compound; space group; system; theory; remark; result
breakup of free Y(SH)₂⁺ into the SH⁺ fragment ion and its neutral partner Y(SH); -; -; ωB97M-V//ωB97X-D3(BJ); not checked against measurements; 0 K dissociation energy 7.73 eV
cluster of 5 Ru atoms on a single layer of 1T-HfS₂; -; lowest flat-lying form; r2SCAN+rVV10; -; "smallest Ru-Ru separation within the cluster 2.70 Å; shortest distance to a surface S atom 2.15 Å; q_B(cluster) 0.35 e; net Hirshfeld spin moment of the cluster 0.0 Bohr magnetons; cluster–support adhesion energy, E_adh (gas-phase cluster fixed in the adsorbed geometry as reference, positive for binding) 13.95 eV"
ZnO (zinc monoxide); -; Nᵢ center, charge +2, spin 1/2, about Cs symmetry, nucleus: N with 2 O at 1.33 to 1.36 Å and 1 Zn at 1.97 Å, part of the defect and with the most spin; HSE; this charge is never the stable one; "nitrogen-14 hyperfine interaction tensor eigenvalue closest to zero 3.19 MHz; intermediate-magnitude principal value of the ¹⁴N hyperfine tensor 4.49 MHz; largest-magnitude principal component of the nitrogen-14 hyperfine interaction 127 MHz; core contribution to A_iso(¹⁴N) -40.7 MHz"
Na–K pair (neutral atoms, isolated); -; lowest electronic state found, head-on collision, by centre-of-mass energy; scalar-relativistic MP2; not checked against measurements; "classical turning point at 1000 eV 0.4013 Å; classical turning point at 3000 eV 0.2428 Å"
Hf(NMe2)4 adsorbed on bare W(110); -; coverage 0.88 per nm², intact; vdW-DF2; at best metastable, as a reacted form is lower in r2SCAN+rVV10; d_min(N_ads-W_surf) 2.43 Å
C11b WSi2(110) / one sheet of graphene / C11b WSi2(110) junction; -; listed from the bottom up, matched at 4:13:4 surface cells, strained by up to 1.2%, each crystal's close-packed rows turned from the last one's by 16° then 16°, taking the sheet's zigzag rows; r2SCAN + Landauer transport; "this method missed its lab check on sharp joins of pure metals; an idealized interface; sensitive to the cell, as the crystal has few channels; a lower structure may exist"; "specific resistance 31.0 fΩ m²; average reflection probability R 80.5 %; area-normalised Landauer conductance, G/A 0.02600 ×10¹⁵ S/m²"
monoclinic hafnium(IV) oxide; No. 14; Fᵢ center, net spin 1 μB at charge 0 and 0 μB at charge -1, in a metastable form at charge 0; DD-r2SCAN; -; "mass-weighted atomic displacement between the relaxed 0 and -1 charge states 3.61 amu^½ Å; peak atomic displacement for the 0/-1 charge-state pair 0.25 Å"
adsorbed (CH₃)₃CN layer on Si-terminated h-MoSi₂(101̄1); -; 1.07 nm² cell; optB88-vdW//rev-vdW-DF2; "not checked against measurements; the surface itself rearranges; a forced packing, past saturation; may be far too high, as forms that rebuild the surface were set aside"; average formation energy ΔE_form per adsorbed species at 5.6 adsorbates/nm², with gaseous CH₄, NH₃ and H₂ as references 3.74 eV
an isolated pair of neutral Al and Re atoms; -; lowest electronic state found, relative to the separate atoms; scalar-relativistic CCSD(T); "not checked against measurements; lacks spin-orbit coupling, which matters here"; "pair interaction energy at an interatomic distance of 1.5 Å 13.55 eV; pair interaction energy at an interatomic distance of 1.6 Å 8.491 eV; pair interaction energy at an interatomic distance of 1.8 Å 2.737 eV; pair interaction energy at an interatomic distance of 2 Å 0.249 eV; pair interaction energy at an interatomic distance of 2.2 Å -0.579 eV"
Ni(ads) on the MnP-type NiSi(011) surface (Si termination); -; ideal cut, lowest-energy termination; r²SCAN; "not checked against measurements; uses lower magnetic states in which it wasn't relaxed"; "Vineyard pre-exponential factor of the jump rate across [100] 6.1 THz; magnitude of the imaginary frequency at the saddle point, across [100] 2.1 THz"
interstitial O in amorphous In-Ga-Zn oxide (In:Ga:Zn = 5:1:3); -; at a site where it rests at charge 0 as a peroxide ion, with O bonded to In at 2.17 Å, In at 2.21 Å, and O bonded to Zn at 2.00 Å, Zn at 2.07 Å, Zn at 2.19 Å; r²SCAN; "a learned potential made the glass; not checked against measurements, and a related check on crystals missed; a single hole may be bound too weakly; one site in one model"; "E_CBM - E(0/-) 0.89 eV; E_CBM - E(-/2-) 0.69 eV; E(0/-) - E_VBM 0.20 eV; E(-/2-) - E_VBM 0.39 eV"
amorphous InGaZnO4 of low density (5.24 g/cm³); -; "O atom (bonded to 1 Ga and 3 Zn; 2.87 Å from the defect) at an O vacancy holding one H (charge -1; as H on metal; the missing O was bonded to 1 In, 1 Ga and 1 Zn; nearest metals Ga at 1.8 Å, Zn at 2.1 Å, In at 2.3 Å, Zn at 2.9 Å and Zn at 3.2 Å)"; LAK on r2SCAN geometries; "such values missed their lab check; a learned potential made the glass; it may ionize in a larger cell; metals trap two of the electrons, and in HSE06 such forms are almost never as stable as charge +1"; nuclear quadrupole coupling constant C_Q of ¹⁷O -2.48 MHz
Si–O bond cleavage in Si(OH)₃-OSi(OH)₃ (a cluster model of SiO₂) by F⁻ in aqueous solution; -; 6 further explicit waters, etchant at 1 mol/L, associative path; B3LYP-D4/C-PCM; this method missed its lab check; Gibbs free energy rise ΔG (25 °C, between the two barrier-defining points of ωB97M-V) 79.4 kJ/mol
gas-phase reaction Ag(EtCp) → Ag + EtCp; -; -; PBE0-D3(BJ); -; "shortest Ag-C distance to the leaving ligand in the reactant 2.157 Å; longest Ag-C contact to the leaving ligand before dissociation, in the reactant 3.501 Å; sum of Wiberg-Mayer bond orders to the leaving ligand 0.89; k_rel (relaxed force constant) of the bond undergoing dissociation 125 N/m; total Bader charge of the departing ligand in the reactant complex -0.34 e; unrelaxed electronic dissociation energy 164 kJ/mol"
gaseous Ag(hfac)(PH3); -; hfac: hexafluoroacetylacetonato; PBE0-D3(BJ); -; "d_min(Ag-O), central atom to ligand 2.217 Å; d_max(Ag-O), center to ligand 2.220 Å; Ag-P bond distance, center to ligand 2.308 Å; q(Ag) of the central atom, IAO 0.63 e; QTAIM charge on the central Ag 0.53 e"
gaseous Ru(C2H4)(CO)4; -; name: tetracarbonyl(ethylene)ruthenium; binary-encounter-Bethe (BEB) theory on Hartree-Fock orbitals with an ωB97M-V threshold; "not checked against measurements; Hartree-Fock's electronic state may differ from DFT's"; "total electron ionization cross section at 70 eV 19.4 Å²; total electron ionization cross section at 100 eV 19.7 Å²; total electron ionization cross section at 200 eV 16.6 Å²; total electron ionization cross section at 500 eV 10.3 Å²; total electron ionization cross section at 1000 eV 6.35 Å²"
gas-phase reaction Ag(iPr-amd) + H2O → Ag(OH) + HiPr-amd; -; iPr-amd: N,N'-diisopropylacetamidinato; r2SCAN-D4//PBE0-D3(BJ); "not checked against measurements; the saddle lies below the separated products; the reactants first form a complex; the barrier from the reactants' complex may be much higher"; enthalpy of activation, ΔH‡, at T = 298 K for a single step, with separated reactants as the zero of enthalpy -73.1 kJ/mol
HfZrO₄ (hafnium zirconate); No. 7; nearest-neighbor C_O–Va_O pair, polar orthorhombic phase, Hf and Zr in alternate (001) planes, charge -1, spin 1/2, on the O site with 1 Hf and 2 Zr at a mean 2.11 Å and the O site with 2 Hf and 2 Zr at a mean 2.19 Å, about C1 symmetry, nucleus: Hf with 5 O at 2.08 to 2.21 Å and 1 C at 2.12 Å, 3.93 Å from the atom with the most spin; PBEsol on HSE06 geometries; "this charge is never the stable one; the isotropic part lacks core polarization"; "¹⁷⁷Hf isotropic hyperfine parameter a_iso 36.8 MHz; dipolar ¹⁷⁷Hf hyperfine coupling constant T (A∥ = a_iso + 2T) 5.80 MHz"
the reaction CH3C(CH)CHC(C)CH2* → CH3C(C)CHC(C)CH2* + H* on Ru(10-15); -; -; rev-vdW-DF2; -; "transition-state C–H bond length for the bond being broken 1.66 Å; magnitude of the TS imaginary frequency with the slab atoms held fixed 797 1/cm; q_Bader(ads) at the TS -1.13 e; ZPE correction to the forward barrier -0.14 eV"
clean Pt(111); -; "tricarbonyl(trimethylenemethane)ruthenium adsorbed on a full inhibitor layer of (dimethylamino)trimethylsilane (bound by SiMe3(NMe2) → SiC5H14N* + ½ H2; 1.8 per nm²), less one molecule per cell,, 1.67 nm² cell"; r2SCAN+rVV10; -; "shortest distance from the molecule's Ru to the surface's Pt 2.57 Å; shortest distance from the molecule's C to the surface's Pt 2.01 Å; vertical position of the precursor's Ru atom relative to the topmost non-hydrogen atom of the unperturbed layer, positive above -2.9 Å; sum of the Bader net atomic charges over the adsorbed molecule -0.16 e"
the gas-phase reaction CH3C(O)OH + Si(NH2)4 → NH3 + Si(NH2)3(OC(O)(CH3)); -; "second reactant: a molecular model of an amino group; surface modeled: silicon nitride"; ωB97M-V//ωB97X-D3(BJ); -; "ratio of the Eckart tunneling-corrected to the uncorrected rate constant for the highest TS at 100 °C 1; ratio of the Eckart tunneling-corrected to the uncorrected rate constant for the highest TS at 200 °C 1; ratio of the Eckart tunneling-corrected to the uncorrected rate constant for the highest TS at 300 °C 1; ratio of the Eckart tunneling-corrected to the uncorrected rate constant for the highest TS at 400 °C 1"
monoclinic Hf₀.₅Zr₀.₅O₂ of space group P21/c doped with La (3.12% of cation sites) and Ga (3.12% of cation sites), compensated by vacancies on 1.56% of O sites; -; stress-free, one quasi-random Hf15Zr15LaGaO63 cell; HSE06 on r2SCAN+rVV10 geometries; not checked against measurements; total energy difference with respect to the polar Pca2_1 polymorph -48.9 meV per formula unit
gas-phase ion-pair dissociation e⁻ + WF₄ → WF₃⁺ + F⁻ + e⁻; -; -; CCSD(T)//ωB97X-D3(BJ); "not checked against measurements; a ground state's spin is unsure"; thermodynamic threshold (T = 0 K) 10.62 eV
reaction Al(CH3CH(CH2)CH3)3Cl* + TiCpCl2* → Al(CH3CH(CH2)CH3)2Cl* + Ti(CH3CH(CH2)CH3)CpCl2* on Al-terminated Al3Ti(110); -; -; optB88-vdW//rev-vdW-DF2; "the same calculation in rev-vdW-DF2 missed its lab check; further bonds break past the saddle"; activation energy E_a (reference: reactants adsorbed separately) 1.68 eV
6-atom Au cluster on single-layer hexagonal BN; -; unreacted with the surface; rev-vdW-DF2; the same calculation in r2SCAN+rVV10 missed its lab check; energy of the heaped or upright form less the flat-lying form 0.12 eV
bare Cu(111); -; reaction Hf(NEtMe)4 → Hf(NEtMe)3* + NEtMe* (Hf(NEtMe)4 = tetrakis(ethylmethylamido)hafnium), 1.48 nm² cell, gas at 10 Pa; transition-state theory on rev-vdW-DF2//r2SCAN+rVV10; this method missed its lab check on sticking probabilities; log10[k(250 °C)/s⁻¹] for the adsorbed precursor state reacting 7.9
one H atom on free-standing monolayer h-BN with a divacancy; -; -; RPBE-D3(0) on r2SCAN+rVV10 geometries; "r2SCAN+rVV10 missed the one such barrier measured; only between two bound sites, not for getting free; leaving the opening costs more; partly strain, at r2SCAN+rVV10's lattice constant"; barrier to cross the sheet from the site where it first adsorbs 0.09 eV
a-MoO₃ with 4.1 OH/nm² (Mo native oxide model); -; reaction O-H* + Ru(dmpd)2 → O-Ru(dmpd)* + Hdmpd (Ru(dmpd)2 = bis(2,4-dimethylpentadienyl)ruthenium), 1.46 nm² cell; HSE06-D3(BJ)//r2SCAN+rVV10; "not checked against measurements; one patch of a glass that a learned potential made"; reaction energy from the separated reactants to the separated products -0.71 eV
heavily doped InAs (F-43m) with 3.12% substitution of As by S ([S] = 5.6×10²⁰ cm⁻³); -; periodic array of neutral dopants, at the undoped r2SCAN+rVV10 lattice, no spin-orbit coupling; HSE06 on r2SCAN geometries; this method missed its lab check; "rigid-band blue shift of the absorption edge of the undoped host at the same electron density 1.467 eV; rigid-band conductivity effective mass of the pure host at the same free-electron density 0.230 m_0; unscreened free-carrier plasma energy from rigid filling of the undoped host's conduction bands to the same electron concentration 1.83 eV"
Pt in place of one Rh atom 2.2 Å below the stepped Rh(211) surface; -; -; RPBE on rescaled rev-vdW-DF2 geometries; the same calculation in rev-vdW-DF2 missed its lab check on pure metals; "E_sub (Pt replacing Rh, solid Pt and Rh as references) -0.05 eV; energy of segregation from the corresponding site 4.5 Å deep to this site (negative if favorable) 0.01 eV"
OH adlayer on the Si-terminated CoSi₂ (111) facet; -; 1.12 nm² cell; rev-vdW-DF2; "not checked against measurements; the surface itself rearranges; lies above a mixture of thinner and denser layers in rev-vdW-DF2; may be far too high, as forms that rebuild the surface were set aside"; average formation energy per adsorbate at a coverage of 16.1 nm⁻², relative to gas-phase H₂O and H₂ -0.80 eV
gas-phase reaction TaCl4(hmds) → TaCl4 + hmds; -; hmds: bis(trimethylsilyl)amido; ωB97M-V//PBE0-D3(BJ); not checked against measurements; "bond dissociation energy at 298 K (as an enthalpy) 367.3 kJ/mol; Gibbs free energy change of the reaction at 298 K and 1 bar 295 kJ/mol; Gibbs free energy change of the reaction at 500 K and 1 bar 246 kJ/mol; Gibbs free energy change of the reaction at 700 K and 1 bar 199 kJ/mol"